DFT results

When the (11-20) surface of RbLi2InCl6 [R-3] (12.7 Å film) is calculated with hybrid DFT (HSE06), the calculated E$_{g}$^dir is 4.780 eV. When AlNiNO(100) surface [P4/nmm, tetragonal] (7.1 Å thick) is calculated with hybrid DFT (HSE06), the calculated bandgap is 0.00 eV. We ran DFT (r2SCAN) on Al$_{2}$Zr$_{3}$O [P4$_{1}$32, cubic] and found that its formation energy per atom is -1.33 eV/atom. We ran DFT (PBEsol) on BaPdAg2Ga4 [R-3m] (remark: without LO-TO splitting) and found that its maximum zone-center phonon frequency (no LO-TO splitting) is 168 1/cm. We ran hybrid DFT (HSE06) on a neutral gallium-site vacancy in GaCrB$_{2}$O$_{6}$ [R$\bar{3}$, rhombohedral] (40-atom supercell, referenced to the pure elements) (remark: doubtful: it includes the strain energy of another functional's geometry) and found that its defect formation energy is 9.18 eV. We ran HISS on the (11-20) surface of YInSe2 [R3m] (8.1 Å film) and found that its EA is 2.78 eV. When a neutral N vacancy in Ca9Bi3N2 [P-3m1] (28-atom cell) is calculated with hybrid DFT (HSE06), the DOS near E$_{F}$ (about ±0.4 eV) is 0.396 states/eV per atom. When a neutral Y vacancy in Y3NiIn5 [P31m] (27-atom cell, from the pure elements) is calculated with hybrid DFT (HSE06) (remark: doubtful: it includes the strain energy of another functional's geometry), the defect formation energy is 3.23 eV.